Calculated properties

At the r2SCAN level, Cu_Si at the coincidence interface of B20 CoSi(001) with O-terminated α-quartz SiO2(0001) (substituting for Si 1.0 Å from the interface plane, one solute atom per 1.54 nm², matched at 8:7 surface cells, rotated by 0°, SiO2 strained by 2.9% and 1.8%) (remark: not checked against measurements; an idealized interface, with no sites tried inside the SiO2; the partner has distorted; r2SCAN probably overstates its magnetism; the host has moments that may be an artifact; the interface was relaxed in a higher electronic state) shows an energy of the segregated solute minus that of the solute on a substitutional site in bulk CoSi of -0.36 eV.
At the PBEsol level, P on the Si site at the coincidence interface between B20 CoSi(001) and N-terminated TiN(111) (one solute atom per 1.15 nm², matched at 6:15 surface cells, rotated by 0°, TiN strained by 1.5% and -2.4%) (remark: not checked against measurements; an idealized interface, with no sites tried inside the TiN; the interface was relaxed in a higher electronic state) shows a solute segregation energy to the energetically preferred site from a substitutional site in bulk CoSi (negative if bound) of -0.43 eV.
At the r2SCAN level, Si in place of Co at the CoSi(001) (B20)/Ta(110) (bcc) coincidence interface (one antisite atom per 1.15 nm², matched at 6:15 surface cells, rotated by 1°, Ta strained by 2.7% and -3.2%) (remark: not checked against measurements; an idealized interface, with no sites tried inside the Ta; r2SCAN probably overstates its magnetism; the host has moments that may be an artifact; the interface was relaxed in a higher electronic state) shows a solute segregation energy to the energetically preferred site from a substitutional site in bulk CoSi (negative if bound) of -2.01 eV.